Computed values

Task: estimate the DFT (PBEsol) result for a neutral K vacancy in KCNS in Pbcm (32-atom cell) (remark: doubtful: the moment doesn't fit the electron count, so bands are partly filled on this k-mesh).
Answer: net magnetic moment of the simulation cell (spin only) 0.557 μB and highest spin moment of any atom 0.038 μB

Task: estimate the HLE17 result for Bi<sub>Ni</sub> in wolframite-type NiMoO<sub>4</sub> in P2/c, no. 13 (1 in 4) (remark: not the ground state).
Answer: net magnetic moment of the simulation cell (spin only) 4.999 μB and highest spin moment of any atom 1.552 μB

Task: estimate the r2SCAN+rVV10 result for Sb<sub>Te</sub> in ordered In<sub>0.5</sub>Ga<sub>0.5</sub>S<sub>0.5</sub>Te<sub>0.5</sub> in P-6m2, no. 187 (1 in 8) (remark: doubtful: the moment doesn't fit the electron count, so bands are partly filled on this k-mesh).
Answer: net magnetic moment of the simulation cell (spin only) 0.639 μB and highest spin moment of any atom 0.200 μB

Task: estimate the r2SCAN+rVV10 result for Ga<sub>Zn</sub> in Ca<sub>3</sub>ZnMnO<sub>6</sub> in R-3c, no. 167 (1 in 4) (remark: not the ground state; doubtful: the run may have ended in a false, metastable or unconverged electronic or spin state).
Answer: net magnetic moment of the simulation cell (spin only) 11 μB and highest spin moment of any atom 2.446 μB